Computed values

According to GGA-PBEsol, Ge5Si3 (Pmm2) (+1.5% uniaxial strain along [100], other dimensions held) has an E_strained − E_unstrained of 2.357 meV atom⁻¹ and a uniaxial tensile stress (negative in compression) of 2.300 GPa.
According to PET-MAD-S 1.6 (machine-learned potential), Cd7Si (P4/mmm) (+0.5% uniaxial strain along [001]) has an E_strained − E_unstrained of 0.087 meV atom⁻¹ and a uniaxial tensile stress (negative in compression) of 0.262 GPa.
According to SevenNet-0 (machine-learned potential), L10 FePt (-1% biaxial strain in the (001) plane) has an E_strained − E_unstrained of 2.259 meV atom⁻¹ and an avg. in-plane stress (+ = tension) of -2.677 GPa.
According to MACE-MPA-0 (machine-learned potential), Sr2TiSnO6 (No. 87) (-2.4% biaxial strain in the (001) plane) has an E_strained − E_unstrained of 13.33 meV atom⁻¹ and an avg. in-plane stress (+ = tension) of -7.108 GPa.
At the PET-OMAD-S (machine-learned potential) level, Li2TaNbO6 (No. 146) (+2% uniaxial strain along [0001]) shows an E_strained − E_unstrained of 2.687 meV atom⁻¹ and a uniaxial tensile stress (negative in compression) of 4.071 GPa.
At the MACE-MPA-0 (machine-learned potential) level, MgZnW2O8 (P2) (-2% biaxial strain in the (001) plane) shows an E_strained − E_unstrained of 6.984 meV atom⁻¹ and an avg. in-plane stress (+ = tension) of -5.092 GPa.
According to MACE-MPA-0 (machine-learned potential), BaSrZr2O6 (No. 25) (+3% uniaxial strain along [001], other dimensions held) has an E_strained − E_unstrained of 7.602 meV atom⁻¹ and a uniaxial tensile stress (negative in compression) of 4.654 GPa.
At the SevenNet-l3i5 (machine-learned potential) level, SnWO5 (No. 6) (+1.6% biaxial strain in the (001) plane) shows an E_strained − E_unstrained of 7.249 meV atom⁻¹ and an avg. in-plane stress (+ = tension) of 5.011 GPa.